r²SCAN predicts that tetragonal Pd20AgAu3 (I4/mmm) (+0.8% uniaxial deformation along [110]) has a DOS near EF (about ±0.4 eV) of 1.386 states/eV per atom, a strain energy Es of 0.159 meV/atom and a stress along the uniaxial loading direction (positive for tension) of 0.443 GPa.
GGA-PBEsol predicts that monoclinic In2Ga2ZnCuO8 (Pm) has a DOS near EF (about ±0.4 eV) of 0.166 states/eV per atom, a degree of spin polarisation around EF of -80.59 % and a largest local magnetic moment (spin contribution) of 0.611 μ_B.